CuBSeS (No. 9) / AFQMC on cohesion (against r²SCAN) / cohesive energy correction ΔE_coh from AFQMC -0.01 eV/atom
PrTiGe(0 0 1) surface (No. 129) / r2SCAN / work function φ 2.6 eV
Pr2CuFeO6 (No. 14) / r²SCAN+U / crystallographic density D_x 7.04 g/cm3 / decomposition energy (negative if stable) 1 meV/atom
Sc2Fe3Ga4 (Cmc21) / r2SCAN / site magnetic moment (max.) 2.54 Bohr magnetons / magnetization 0.00 T / magnitude of the spin polarization at the Fermi level 0.00 % / energy gain of the FM state over the most stable alternative spin configuration -84 meV per magnetic atom
KMgBO3 (P213) / HSE06 / calculated band gap 6.2 eV
Ti4SnSb (No. 107) / r2SCAN / net magnetization 0.0 Bohr magnetons per atom
YBi(BO3)2 (No. 148) / r2SCAN / crystallographic density D_x 5.54 g/cm3 / decomposition energy (negative if stable) 23 meV/atom / cohesive energy 6.24 eV/atom
K2CuAs (No. 63) / r²SCAN+rVV10 / formation energy -0.4 eV/atom
orthorhombic Ga2Se3 / r²SCAN+rVV10 / formation energy -0.7 eV/atom [expt.: Ga2Se3 (phase not stated): formation enthalpy = -406 kJ/mol, or -0.8416 eV/atom]
C6O3N6 (No. 4) / r²SCAN+D4 / G 3 GPa / Young's modulus of elasticity 9 GPa
Ag2HgGeSe4 (No. 1) / r²SCAN+rVV10 / net magnetization 0.0 Bohr magnetons per atom
Ni4TiGeO8(2 1 0) surface (No. 216) / r2SCAN (remark: may be polar) / surface energy 1.7 J/m²